| Compound | Space group | System | Functional | Spin polarisation near the Fermi level [%] | max. atomic spin moment ms [μB] |
|---|---|---|---|---|---|
| HfVS₄ | C2/m, no. 12 | nanosheet, 1 layer | DFT-r2SCAN | 89.76 | 1.142 |